Simulation summary

According to LAK + Landauer transport, interstitial S at the asymmetric 52.2° grain boundary (3 -4 0)/(2 -11 10) (Σ75) in fcc Cu (site ranked 3 of 62 from the most stable by a learned potential, 1.04 solute atoms per nm²) (remark: the same calculation in r2SCAN missed its lab check on pure metals' clean boundaries) has an additional specific resistance due to the solute of 0.102 fΩ m², an area-normalized resistance of 0.304 fΩ m², a mean reflection coefficient for electrons of 26.2 % and an areal Landauer conductance of 0.8608 ×10¹⁵ S/m².